Calculations on a free-standing 0.66 nm thick (112) film of NbP (space group I41md) (6 atomic layers, unlike faces with the top one Nb-terminated, with 3.4 Cl atoms/nm² adsorbed in an ordered layer on the top face) with r²SCAN (remark: not checked against measurements; magnetic here, unlike the bulk, perhaps spuriously) yield a chlorine adsorption energy ΔE_ads per adatom (referenced to ½ Cl2, negative if favorable, without zero-point correction) of -3.30 eV.